When SnNbO4 [R-3m] is calculated with DFT (PBEsol), the energy of formation is -2.08 eV/atom. We ran DFT (PBEsol) on VMoTiN3 [Imm2] and found that its density of states within about 0.2 eV of the Fermi level is 0.631 states/eV per atom. We ran DFT (PBEsol) on SnZr2Pb3O9 [Pm] (remark: doubtful: it relaxed to a cell whose proportions differ from the given one's by over 8%) and found that its hole mass (harmonic mean over directions) is 0.790 m_e. When MoWS2Te2 [P-6m2] ((0001) biaxial strain, ε∥ = +1.6%, ε⊥ = 0) is calculated with r²SCAN+rVV10, the energy relative to the unstrained cell is 6.819 meV/atom and the mean in-plane stress, positive in tension is 3.175 GPa. We ran DFT (PBE) on GaY2Sc3N6 [R3] and found that its static permittivity is 25.4. We ran PET-OMAD-S (machine-learned potential) on TiAgSc2N4 [P-6m2] (under biaxial strain of -1% in the (0001) plane) and found that its volume is 12.6 Å³/atom. When AlInPAs [R3m] is calculated with DFT (PBE), the energy of formation is -0.35 eV/atom. We ran SevenNet-0 (machine-learned potential) on ordered SnS1.25Se0.75 [Cm] (under biaxial strain of -0.8% in the (001) plane) and found that its volume is 25.6 Å³/atom.